DFT results

| formula | symmetry | method | remark | enthalpy of formation [eV/atom] | measured |
|---|---|---|---|---|---|
| TiPt4Te6Se4 | P3m1 | r2SCAN+rVV10 | doubtful: it includes the strain energy of another functional's geometry | -0.49 | - |
| CuSe | P42/mmc, No. 131 | PBEsol | - | -0.06 | CuSe (α, P63/mmc): formation enthalpy -39.5 kJ/mol (298.15 K, direct synthesis calorimetry) |
| HfTaSi4 | P2/c, No. 13 | PBE | - | -0.49 | - |
| Ba2OBr2 | Ibam | PBE | doubtful: it includes the strain energy of another functional's geometry | -2.49 | - |
| TlNbGe2 | P63mc, No. 186 | r2SCAN | doubtful: it includes the strain energy of another functional's geometry | 0.33 | - |
| TiPd2Cd | P4/mmm, No. 123 | PBE | - | -0.50 | - |
| tetragonal TlInTe2 | I4/mcm | PET-OMat-S (machine-learned potential) | - | -0.39 | - |
| TaNbN2 | P3m1, No. 156 | r2SCAN | - | -0.94 | - |